{"formula": "IrPtNi2Al4", "sg": "I4mm", "case": "(100) surface, 8.1 Å film", "xc": "r²SCAN", "work function [eV]": 5.0}
{"formula": "tetragonal Sc₅Ag₄Al", "sg": "P4/mmm, tetragonal", "case": "(110) surface plane, 4.8 Å thick layer", "xc": "r²SCAN", "work function [eV]": 3.7}
{"formula": "tetragonal ZrPt₂Si₂", "sg": "P4/nmm, tetragonal", "case": "(100) surface plane, 7.8 Å thick layer", "xc": "optPBE-vdW", "work function [eV]": 4.6}
{"formula": "LaNiGe", "sg": "P4/nmm", "case": "(100) surface, 6.3 Å film", "xc": "mBEEF", "work function [eV]": 2.8}
{"formula": "tetragonal CuAu₅Sn₄", "sg": "I4, tetragonal", "case": "(110) surface plane, 5.9 Å thick layer", "xc": "PBEsol", "work function [eV]": 4.4}
{"formula": "tetragonal MgSc₂Au₂", "sg": "P4/mbm, tetragonal", "case": "(100) surface plane, 7.6 Å thick layer", "xc": "PBEsol", "work function [eV]": 3.7}
{"formula": "Y₂CuAs₂", "case": "(112̄0)-oriented slab, ~8 Å thick, indexed on the ordered crystal's axes, outermost Cu replaced by Li", "xc": "r²SCAN", "work function [eV]": 2.9}
{"formula": "tetragonal Ru₂CoAl₂", "sg": "I4/mmm, tetragonal", "case": "(101) surface plane, 9.0 Å thick layer", "xc": "HSE06", "work function [eV]": 3.9}
{"formula": "Y4Ga2O", "sg": "I4/mmm", "case": "(100) surface, 6.7 Å film", "xc": "r2SCAN+D3(BJ)", "work function [eV]": 2.9}
{"formula": "tetragonal Ti₄NbGa₃", "sg": "I4/mcm, tetragonal", "case": "(101) surface plane, 9.0 Å thick layer", "xc": "r²SCAN", "remark": "doubtful", "work function [eV]": 4.0}
{"formula": "orthorhombic Hf₂MoPtSi₂", "sg": "Pmc2₁, orthorhombic", "case": "(010) surface plane, 15.4 Å thick layer", "xc": "HSE06", "work function [eV]": 4.4}
{"formula": "YAu4", "sg": "C2/m", "case": "(110) surface, 10.6 Å film", "xc": "r²SCAN", "work function [eV]": 4.7}